Computed values

Q: What does DFT-r2SCAN give for C4GaO4Sc3Y4 [Pm]?
A: The crystallographic density D_x is 4.636 g cm⁻³, the average nearest-neighbour interatomic distance is 2.177 Å, the unit cell dimension a is 6.095 Å, the unit-cell edge length b is 3.532 Å, the cell parameter along the c axis is 11.38 Å and the β (conventional cell) is 100.5 °.

Task: estimate the DFT-HSE06 result for FeHf2LiO6 [R3].
Answer: crystallographic density D_x 7.524 g cm⁻³, average nearest-neighbour interatomic distance 2.021 Å, unit cell dimension a 5.314 Å and avg. distance from Hf to its 3 NNs 2.025 Å

Task: estimate the DFT-PBEsol result for Cl3INa2Sn [Amm2].
Answer: crystallographic density D_x 3.316 g cm⁻³, average nearest-neighbour interatomic distance 2.857 Å, unit cell dimension a 4.126 Å, unit-cell edge length b 12.12 Å, cell parameter along the c axis 7.968 Å and avg. distance from I to its 4 NNs 3.202 Å

Q: What does DFT-r2SCAN give for Mg4Pt4Rh4ScTi3 [P-42m]?
A: The crystallographic density D_x is 10.03 g cm⁻³, the average nearest-neighbour interatomic distance is 2.686 Å, the unit cell dimension a is 6.372 Å, the cell parameter along the c axis is 6.026 Å, the avg. distance from Sc to its 14 NNs is 2.901 Å and the avg. distance from Ti to its 14 NNs is 2.882 Å.

Q: What does DFT-PBEsol give for Cd2Ge2PBi2As [C2]?
A: The crystallographic density D_x is 6.560 g cm⁻³, the average nearest-neighbour interatomic distance is 2.526 Å, the unit cell dimension a is 13.41 Å, the unit-cell edge length b is 6.301 Å, the cell parameter along the c axis is 5.934 Å and the β (conventional cell) is 115.5 °.

Task: estimate the DFT-PBEsol result for Hg2SSe [Cm].
Answer: crystallographic density D_x 7.857 g cm⁻³, average nearest-neighbour interatomic distance 2.574 Å, unit cell dimension a 15.68 Å, unit-cell edge length b 4.247 Å, cell parameter along the c axis 7.354 Å and β (conventional cell) 117.9 °

Q: What does DFT-r2SCAN give for AlInN2 [Cmmm]?
A: The crystallographic density D_x is 5.269 g cm⁻³, the average nearest-neighbour interatomic distance is 1.951 Å, the unit cell dimension a is 7.716 Å, the unit-cell edge length b is 8.441 Å, the cell parameter along the c axis is 3.287 Å and the avg. distance from Al to its 4 NNs is 1.903 Å.

Task: estimate the DFT-r2SCAN result for InAl3As3P [Pm].
Answer: crystallographic density D_x 3.994 g cm⁻³, average nearest-neighbour interatomic distance 2.440 Å, unit cell dimension a 5.723 Å, unit-cell edge length b 4.044 Å, cell parameter along the c axis 8.113 Å and β (conventional cell) 90.11 °

Task: estimate the DFT-r2SCAN result for H12Li3NaO24Si8 [P1].
Answer: crystallographic density D_x 2.263 g cm⁻³, average nearest-neighbour interatomic distance 1.385 Å, unit cell dimension a 6.993 Å, unit-cell edge length b 8.424 Å, cell parameter along the c axis 9.726 Å and avg. distance from Na to its 5 NNs 2.350 Å

Task: estimate the DFT-HSE06 result for Au4Cs3O4Rb [Imm2].
Answer: crystallographic density D_x 6.864 g cm⁻³, average nearest-neighbour interatomic distance 2.354 Å, unit cell dimension a 6.174 Å, unit-cell edge length b 10.16 Å, cell parameter along the c axis 10.30 Å and avg. distance from Rb to its 4 NNs 3.022 Å

Q: What does DFT-r2SCAN give for Mo3S6W [Pm]?
A: The crystallographic density D_x is 6.597 g cm⁻³, the average nearest-neighbour interatomic distance is 2.387 Å, the unit cell dimension a is 6.157 Å, the unit-cell edge length b is 3.219 Å, the cell parameter along the c axis is 8.645 Å and the β (conventional cell) is 102.7 °.

Task: estimate the DFT-HSE06 result for Mg5S3Te2 [Immm].
Answer: crystallographic density D_x 3.759 g cm⁻³, average nearest-neighbour interatomic distance 2.649 Å, unit cell dimension a 3.854 Å, unit-cell edge length b 5.533 Å, cell parameter along the c axis 19.59 Å and avg. distance from Te to its 6 NNs 2.903 Å

Q: What does r²SCAN+D3(BJ) give for TaS3 (tantalum trisulfide) [P21/m]?
A: The crystallographic density D_x is 6.180 g cm⁻³, the average nearest-neighbour interatomic distance is 2.439 Å, the unit cell dimension a is 9.375 Å, the unit-cell edge length b is 3.384 Å, the cell parameter along the c axis is 9.837 Å and the β (conventional cell) is 107.4 °.
Measurements on TaS3 (phase not stated) find a density of 5.959 g/cm³ (x-ray).

Task: estimate the DFT-r2SCAN result for Co3Ni3PdPt [Fmmm].
Answer: crystallographic density D_x 11.34 g cm⁻³, average nearest-neighbour interatomic distance 2.531 Å, unit cell dimension a 7.103 Å, unit-cell edge length b 7.432 Å, cell parameter along the c axis 14.53 Å and avg. distance from Pt to its 12 NNs 2.569 Å

Q: What does DFT-HSE06 give for C4Cs3O4Rb [Amm2]?
A: The crystallographic density D_x is 3.876 g cm⁻³, the average nearest-neighbour interatomic distance is 1.822 Å, the unit cell dimension a is 6.161 Å, the unit-cell edge length b is 6.162 Å, the cell parameter along the c axis is 13.46 Å and the avg. distance from Cs to its 9 NNs is 3.177 Å.

Q: What does DFT-r2SCAN give for CaSnSe2 [P4/mmm]?
A: The crystallographic density D_x is 4.900 g cm⁻³, the average nearest-neighbour interatomic distance is 2.992 Å, the avg. distance from Sn to its 6 NNs is 2.994 Å and the avg. distance from Ca to its 6 NNs is 2.994 Å.